{"formula": "tetragonal AlTiN2", "sg": "I41/amd, #141", "case": "Bi diffusion via vacancies, ordered compound, not a random alloy, X_N–V_N pair (X = migrating atom)", "xc": "RPBE on r2SCAN geometries", "remark": "not checked against measurements", "solute–vacancy binding energy (positive = attractive) [eV]": 1.10}
{"formula": "tetragonal Ti2CN", "sg": "I41/amd, #141", "case": "Fe diffusion via vacancies, ordered compound, not a random alloy, X_Ti–V_Ti pair (X = migrating atom)", "xc": "PBEsol on r2SCAN geometries", "remark": "not checked against measurements", "solute–vacancy binding energy (positive = attractive) [eV]": 0.18}
{"formula": "hexagonal tantalum(III) nitride", "sg": "P-62m, #189", "case": "Ti diffusion via vacancies, occupying the Ta lattice site, associated with a missing Ta atom", "xc": "PBEsol on r2SCAN geometries", "remark": "not checked against measurements; may not be converged with the cell's size", "solute–vacancy binding energy (positive = attractive) [eV]": -0.19}
{"formula": "tetragonal niobium trialuminide", "sg": "I4/mmm, #139", "case": "Au diffusion via vacancies, occupying the Al lattice site, associated with a missing Al atom", "xc": "optB86b-vdW on r2SCAN geometries", "remark": "not checked against measurements", "solute–vacancy binding energy (positive = attractive) [eV]": -0.15}